First-principles data

Formula & Space group & Theory & Closest In–P contact distance [angstrom] & Closest Ba–P contact distance [angstrom] \\
\hline
Ba2InP2 & Cmc21 & r2SCAN+rVV10 & 2.57 & 3.22 \\